Simulation summary

- AlRu (space group Pm3̄m), (3 1̄ 1) face, unreconstructed, vicinal to Al-ended (100), third lowest-energy edge termination in PBEsol at midway chemical potentials, whose least coordinated atom is Al with 7 neighbours, with 1 fewer Al atom per period than the crystal and its terraces would have: r2SCAN+rVV10 on rescaled PBEsol geometries (remark: not checked against measurements; run without spin, though a magnetic state lies lower) work function Φ 4.32 eV
- an O vacancy in amorphous InGaZnO4 (cooled at 270 K/ps), 168-atom sample no. 2, Fermi level at the conduction band minimum, against ½O2: HSE (remark: a learned potential made the glass; not checked against measurements) ΔEf of the most stable configuration among the sites, q = 0 2.51 eV
- clean W(110) surface versus an a-HfO₂ surface with 6.7 OH groups per nm², initial uptake of tetrakis(tert-butoxo)hafnium after the inhibitor butanal (100 Pa; a full layer wherever it stays), precursor supplied at 10 Pa: transition-state theory on optB88-vdW//r2SCAN+rVV10 (no better than guessing on published processes) (remark: r2SCAN+rVV10 missed its lab check on sticking probabilities; first steps on ideal surfaces, not a film's selectivity; one patch of a glass that a learned potential made; this approach missed its lab check on selectivity; uptake on HfO2 is rough; uptake on W(110) may be too high) base-10 logarithm of the uptake rate on W(110) relative to HfO₂ at 150 °C -29.6, base-10 logarithm of the uptake rate on W(110) relative to HfO₂ at 250 °C -26.1, base-10 logarithm of the uptake rate on W(110) relative to HfO₂ at 350 °C -23.7
- Al(OH)⁺ + OH⁻ channel in the electron-impact ion-pair dissociation of gas-phase Al(OH)₂: B2GP-PLYP-D3(BJ)//ωB97X-D3(BJ) (remark: not checked against measurements) 0 K thermochemical threshold energy 10.51 eV
- TiSi2 (space group Fddd), interstitial F, another low site, F next to 2 Si and 1 Ti, host Si displaced off the lattice sites, 1.14 Å from the nearest ideal Si site: r²SCAN (remark: rough, from a coarse k-mesh) defect relaxation volume 12.0 Å^3
- a-InGaO (In:Ga = 1:2), Ga atom (bonded to 4 O at 1.83 to 1.89 Å) (the higher in coupling of 2 such), pristine structure from quench run 1: HSE06 on r2SCAN geometries (remark: such values missed their lab check; a learned potential made the glass) ⁷¹Ga QCC (C_Q) 22.1 MHz
- amorphous Y₂Si₂O₇ with one added Cu atom, q = +1, midgap Fermi level, mean over the most stable site in each supercell: r2SCAN+rVV10 on r2SCAN geometries (remark: not checked against measurements; a learned potential made the glass; the glass settled further in some cells) E_sol vs. bulk Cu 1.17 eV, solution energy relative to a free Cu atom -2.96 eV
- H interstitial in amorphous Ga-Zn-O (Ga:Zn = 1:2), site-averaged, EF at the CBM, relative to ½H₂: r²SCAN (remark: a learned potential made the glass; not checked against measurements) defect formation energy, q = +1 -0.58 eV, E_form at charge -1 (only hydride sites included at charge -1) 0.72 eV